Task: estimate the r2SCAN+rVV10//rev-vdW-DF2 result for CH3C(CH)(O)O adsorbed on Ir(100) (remark: the same calculation in rev-vdW-DF2 missed its lab check).
Answer: formation energy relative to CH<sub>4</sub>(g), H<sub>2</sub>O(g) and H<sub>2</sub>(g) 2.98 eV